With PBEsol ΔSCF on r²SCAN+rVV10 geometries, we obtain for a P atom (bonded to 3 Cl, and to Rh of the surface) of intact adsorbed PCl3 on clean Rh(111) (adsorbed at a surface density of 1.01 × 10¹⁴ per cm²) (remark: not checked against measurements; at best metastable, as a reacted form is lower) a core-level P 2p3/2 binding-energy shift (relative to P bonded to 3 Cl in gaseous PCl3, after adding the adsorbate-free surface's work function) of -2.57 eV.